We ran transition-state theory on HSE06-D3(BJ)//r²SCAN+rVV10 with a ωB97M-V cluster correction on the etch step (*Ge)(*GeH)(*Si)Si(OH) + H2O(g) + H2O(g) → (*Ge)(*Si)Si(OH)2 + *GeH2 + H2O(g) (H2O breaking the Si-Ge dimer bond, with a second H2O as the proton's relay) on dimer-reconstructed (100) face of Si0.5Ge0.5 with OH bound to each dimer's silicon atom and H to its germanium partner, alternating sides along the row (Si site with initial bond lengths Si–O 1.66 Å, Si–Si 2.36 Å, Si–Ge 2.40 and 2.46 Å, cleavage of the 2.46 Å bond, 1.22 nm² surface cell) (remark: r2SCAN+rVV10 missed its lab check on barriers; a higher saddle may lie on the way; one random arrangement of the alloy) and found that its log10 of the rate constant of crossing the barrier in s⁻¹ (from the adsorbed state, 25 °C) is -6.4, its log10 of the rate constant of crossing the barrier in s⁻¹ (from the adsorbed state, 250 °C) is 0.9 and its log10 of the rate constant of crossing the barrier in s⁻¹ (from the adsorbed state, 600 °C) is 4.6.
We ran transition-state theory on HSE06-D3(BJ)//r²SCAN+rVV10 with a CCSD(T) cluster correction on the reaction O-MoCl4* + AlHMe2 → O-MoHCl3* + AlMe2Cl (ligand swap with a co-reactant; following O-H* + MoCl5 → O-MoCl4* + HCl; the grafted Mo is bonded to one O of the surface) on silanol-terminated SiO2(101) in the α-cristobalite structure, α_OH = 4.9 OH/nm² (single silanols only) (cell cross-section 1.63 nm² parallel to the surface) (remark: not checked against measurements; a lower path may exist; the products lie above the transition state) and found that its log10 of the rate constant of crossing the barrier in s⁻¹ (from the adsorbed state, 100 °C) is 11.5, its log10 of the rate constant of crossing the barrier in s⁻¹ (from the adsorbed state, 200 °C) is 11.7, its log10 of the rate constant of crossing the barrier in s⁻¹ (from the adsorbed state, 300 °C) is 11.8 and its log10 of the rate constant of crossing the barrier in s⁻¹ (from the adsorbed state, 400 °C) is 11.9.
We ran transition-state theory on ωB97M-V//r²SCAN+rVV10 with a CCSD(T) cluster correction on the reaction Cl* + H* → HCl(g) (recombinative desorption; both atoms leave one Si atom) with both atoms from the first of two neighbouring top atoms that aren't dimerised (SiH-Cl and SiH-H) on otherwise H-covered Si(001)-2×1, strained by −3.0% in its plane (2.22 nm² cell) (remark: r2SCAN+rVV10 missed its lab check on barriers) and found that its log10 of the rate constant of crossing the barrier in s⁻¹ (400 °C) is -7.1, its log10 of the rate constant of crossing the barrier in s⁻¹ (600 °C) is -2.3, its log10 of the rate constant of crossing the barrier in s⁻¹ (800 °C) is 0.8 and its log10 of the rate constant of crossing the barrier in s⁻¹ (1000 °C) is 2.9.